DFT results

Formula & Symmetry & Theory & Frequency of the lowest Γ-point optical mode (negative values denote imaginary frequencies) [1/cm] & Mean phonon thermal conductivity κ$_{ph}$ at a temperature of 300 K [W/(m K)] & κ$_L$ perpendicular to c at 300 K [W/(m K)] & Average lattice thermal conductivity of the isotopically pure crystal at 300 K [W/(m K)] \\
\hline
C$_6$Ge$_2$HfTi$_3$ & P3m1, no. 156 & r²SCAN & 44.51 & 47.62 & 66.48 & 57.66 \\